Computed values

formula & space group & case & functional & result \\
\hline
monoclinic AlMgN$_{2}$Na & P2/m & - & r2SCANh & calculated least direct gap 3.33 eV; density 2.82 g/cm³; energy above competing phases 38 meV/atom \\
cubic CaMn$_{4}$Ni$_{3}$O$_{12}$ & Im-3 & - & DFT (r2SCAN) & net magnetic moment 0.30 μB per atom \\
tetragonal CuF$_{6}$NaNi & P4$_{2}$nm & - & r2SCAN+U & net magnetic moment 0.00 μB per atom \\
perovskite CaZrS3 & Pnma & - & r2SCAN+rVV10 & volume 22.0 Å³ per atom \\
trigonal Br$_{6}$Li$_{2}$Re & P-31m & - & r2SCAN+rVV10 & calculated least direct gap 1.77 eV \\
tetragonal Ba$_{2}$IrO$_{5}$ & P4/mmm & - & r2SCAN+rVV10 & largest atomic moment 1.00 μB; magnetisation 0.00 T; lead of parallel spins over the best other order -69.1 meV per magnetic atom \\
tetragonal O$_{3}$Zr$_{2}$ & P4$_{2}$/nmc & - & DFT (PBE) & density 6.70 g/cm³; energy above competing phases 32 meV/atom; cohesive energy 7.43 eV/atom; states at Fermi level 0.18 per eV per atom \\
rhombohedral Ag$_{3}$K$_{3}$P$_{2}$ & R-3m & - & hybrid DFT (HSE06) & formation energy -0.37 eV per atom \\
GeAsH3Br4 & P21 & - & r2SCAN+D4 & density 3.32 g/cm³; energy above competing phases 107 meV/atom \\
orthorhombic CoKS$_{2}$ & Cmcm & - & DFT (r2SCAN) & net magnetic moment 0.00 μB per atom \\
tetragonal O$_{4}$RhSb & I4$_{1}$md & - & hybrid DFT (HSE06) & calculated least direct gap 2.15 eV \\
cubic Cs$_{2}$F$_{6}$KTl & Fm-3m & - & hybrid DFT (HSE06) & formation energy -2.54 eV per atom \\
triclinic La$_{2}$Mn$_{3}$O$_{6}$ & P-1 & - & r2SCAN+U & net magnetic moment 0.00 μB per atom \\
monoclinic Hg$_{2}$O & C2/c & - & hybrid DFT (HSE06) & calculated band gap 0.51 eV \\
rhombohedral CrO$_{6}$RuSr$_{2}$ & R-3 & - & r2SCAN+U & net magnetic moment 0.00 μB per atom \\
CuTiBr6 & P-421m & - & r2SCAN+rVV10 & formation energy -0.94 eV per atom \\
tetragonal CoRu$_{3}$Si$_{4}$Y$_{2}$ & P-4m2 & - & DFT (r2SCAN) & volume 16.1 Å³ per atom \\
Nb2MoAu2 & I4/mmm & - & DFT (r2SCAN) & shear modulus 72 GPa; Young's modulus 194 GPa \\
rhombohedral FeO$_{2}$Tl & R3 & - & hybrid DFT (HSE06) & calculated band gap 3.06 eV \\
Ag2Ca(CO3)2 & R-3 & - & DFT (r2SCAN) & volume 12.5 Å³ per atom \\
orthorhombic Mn$_{2}$O$_{4}$Tc & Imma & - & r2SCAN+U & calculated band gap 0.23 eV \\
monoclinic BrLaO$_{4}$Se & C2/m & - & a learned potential, harmonic, on a structure that the potential relaxed and DFT didn't & lowest optical phonon at Γ (negative if imaginary) by a learned potential 51 cm⁻¹; highest phonon at Γ without the LO shift by a learned potential 942 cm⁻¹; lowest phonon among the waves that double the cell (negative if imaginary) by a learned potential 10 cm⁻¹; most imaginary phonon (negative, or 0 if there is none) by a learned potential 0 cm⁻¹; top of the phonon spectrum by a learned potential 973 cm⁻¹; mean phonon frequency by a learned potential 337 cm⁻¹ \\
cubic spinel CdCr$_{2}$O$_{4}$ & - & element: Cr & PBEsol+U+V & mean U by linear response 6.51 eV; mean V to the ligands by linear response 1.04 eV; d share of the valence-band top by PBEsol+U+V 19 % \\
CsKMnFe4O9 & Cmcm & - & r2SCANh & calculated band gap 2.26 eV \\
CsCr2Cl6 & Fd-3m & - & DFT (PBE) & volume 28.3 Å³ per atom \\
tetragonal Al$_{4}$GdSc$_{4}$Y & P-42$_{1}$m & - & DFT (r2SCAN) & net magnetic moment 0.00 μB per atom \\
LuMnO3 & Pnma & - & r2SCAN+U & density 8.38 g/cm³ \\
monoclinic CuMn$_{3}$O$_{8}$Zn$_{2}$ & C2/m & - & DFT (r2SCAN) & density 5.54 g/cm³; cohesive energy 4.55 eV/atom \\
orthorhombic Pt$_{3}$Sc$_{2}$Zn & Cmmm & - & DFT (r2SCAN) & net magnetic moment 0.00 μB per atom \\
monoclinic B$_{2}$BeF$_{8}$ & Cc & - & DFT (r2SCAN) & density 2.22 g/cm³; energy above competing phases 30 meV/atom; cohesive energy 5.22 eV/atom \\
monoclinic LuPaRh$_{2}$ & P2$_{1}$/c & - & DFT (PBEsol) & calculated band gap 0.00 eV \\
cubic RhZr & Pm-3m & - & DFT (PBE) & density 9.01 g/cm³; cohesive energy 6.72 eV/atom; states at Fermi level 0.99 per eV per atom \\